Simulation summary

CaO (100) on TiS2 (0001) by r2SCAN+rVV10 => ideal work of separation 0.499 J m⁻², shortest interatomic distance across the interface 3.04 angstrom, interface dipole barrier -1.57 eV